First-principles data

monoclinic Fe13O20 [P21/c, no. 14]
functional: r2SCAN
bulk modulus B: 202 GPa

KBiO(SO4) [P-1]
functional: r2SCAN
ρ_calc: 4.65 g/cm^3
decomposition energy ΔEd (compound minus competing phases): 55 meV atom⁻¹
cohesive energy: 4.18 eV/atom

tetragonal SnMg2PbAg4S8 [P-4, no. 81], (110) surface plane
functional: r2SCAN+rVV10
surface formation energy: 0.61 J/m2

monoclinic CrFeBiYO6 [Pc, no. 7]
functional: HSE06
magnetization M: 0.20 Bohr magnetons per atom